r2SCAN with half a core hole run on a-In–Ga–Zn–O with cation ratio In:Ga:Zn = 3:1:1, O atom (neighbours Ga at 1.80 Å (which has 4 O), In at 2.06 Å (4 O), Zn at 2.06 Å (5 O); 3.22 Å from the defect) at an O vacancy (charge 0; the missing O was bonded to 3 In and 1 Ga; nearest metals Ga at 1.6 Å, In at 1.8 Å, In at 2.4 Å, In at 2.7 Å and In at 3.4 Å) (remark: such values missed their lab check; a learned potential made the glass) finished: O K-edge absorption onset shift relative to the same atom without the defect = 0.01 eV, centre-of-gravity shift of the O K-edge absorption spectrum with respect to the same atom in the defect-free cell = -0.03 eV
r2SCAN with half a core hole run on amorphous InGaZnO4 of low density (5.24 g/cm³), O atom (neighbours Ga at 1.87 Å (which has 4 O), In at 2.02 Å (4 O), Zn at 2.17 Å (4 O); 1.84 Å from the defect) at an O vacancy (charge +2; the missing O was bonded to 1 In, 2 Ga and 1 Zn; nearest metals Ga at 1.9 Å, Ga at 2.0 Å, Zn at 2.1 Å, In at 2.5 Å and Zn at 3.7 Å) (remark: such values missed their lab check; a learned potential made the glass; includes a lasting rearrangement of the glass) finished: O K-edge absorption onset shift relative to the same atom without the defect = -0.02 eV, centre-of-gravity shift of the O K-edge absorption spectrum with respect to the same atom in the defect-free cell = -0.39 eV
r2SCAN with half a core hole run on a-In–Ga–Zn–O with cation ratio In:Ga:Zn = 5:1:3, O atom (of a hydroxyl; neighbours Ga at 1.92 Å (which has 4 O), Zn at 2.04 Å (4 O), In at 2.47 Å (6 O); H at 1.002 Å; 1.0 Å from the defect) at interstitial H (charge +1; as a hydroxyl; nearest metals Zn at 2.2 Å, Ga at 2.4 Å, In at 2.5 Å, In at 2.8 Å and In at 2.9 Å) (remark: such values missed their lab check; a learned potential made the glass) finished: O K-edge absorption onset shift relative to the same atom without the defect = 2.15 eV, centre-of-gravity shift of the O K-edge absorption spectrum with respect to the same atom in the defect-free cell = 1.18 eV
r2SCAN with a full core hole run on In-Ga-O in the amorphous phase (In:Ga at. ratio 1:1), O atom (neighbours Ga at 1.86 Å (which has 4 O), Ga at 1.90 Å (4 O), Ga at 1.92 Å (4 O); 2.61 Å from the defect) at an O vacancy (charge 0; the missing O was bonded to 2 In and 1 Ga; nearest metals In at 1.6 Å, In at 1.8 Å, Ga at 2.2 Å, Ga at 3.6 Å and Ga at 3.7 Å) (remark: such values missed their lab check; a learned potential made the glass) finished: O K-edge absorption onset shift relative to the same atom without the defect = 0.00 eV, centre-of-gravity shift of the O K-edge absorption spectrum with respect to the same atom in the defect-free cell = -0.21 eV